Computed values

Calculations on ordered Zn₀.₂₅Hg₀.₇₅S (P4̄3m, #215) with WC (remark: doubtful: it includes the strain energy of another functional's geometry) yield an E_mix (ref. ZnS and HgS, both F4̄3m) of 12.50 meV/atom.